First-principles data

According to transition-state theory on r²SCAN+rVV10, the etch step (*Si)Si(OH)3 + H2O2(g) → *Si(OH) + Si(OH)4(g) (H2O2 breaking the last Si-Si back bond; once the site has reacted with 2 H2O) on Si(100)-(2×1), with one H on each dimer atom (1.18 nm² cell) (remark: this method missed its lab check on barriers; a lower path may exist) has a log10 of the rate of passing over the activation barrier in s⁻¹ per available site, gas reactant at 1 Torr, 25 °C of -4.2, a log10 of the rate of passing over the activation barrier in s⁻¹ per available site, gas reactant at 1 Torr, 250 °C of -2.0, a log10 of the rate of passing over the activation barrier in s⁻¹ per available site, gas reactant at 1 Torr, 600 °C of -0.7, a base-10 logarithm of the forward rate constant in s⁻¹ at 25 °C, with the adsorbed state as the initial state of -1.0, a base-10 logarithm of the forward rate constant in s⁻¹ at 250 °C, with the adsorbed state as the initial state of 4.4 and a base-10 logarithm of the forward rate constant in s⁻¹ at 600 °C, with the adsorbed state as the initial state of 7.4.
At the transition-state theory on HSE06-D3(BJ)//r²SCAN+rVV10 with a CCSD(T) cluster correction level, the etch step (*O)3Si(SH) + HF(g) → (*O)3SiF + H2S(g) (HF replacing SH) on α-cristobalite SiO2(101) with 4.9 single silanols per nm² (1.63 nm² cell) (remark: r2SCAN+rVV10 missed its lab check on barriers) shows a log₁₀[r(1 Torr, 25 °C)/s⁻¹] for reaction from the gas phase (r per free site) of -17.7, a log₁₀[r(1 Torr, 250 °C)/s⁻¹] for reaction from the gas phase (r per free site) of -8.9, a log₁₀[r(1 Torr, 600 °C)/s⁻¹] for reaction from the gas phase (r per free site) of -4.2, a log10 of the forward rate constant (s⁻¹) at 25 °C, starting from the adsorbed reactant of -14.5, a log10 of the forward rate constant (s⁻¹) at 250 °C, starting from the adsorbed reactant of -3.0 and a log10 of the forward rate constant (s⁻¹) at 600 °C, starting from the adsorbed reactant of 3.2.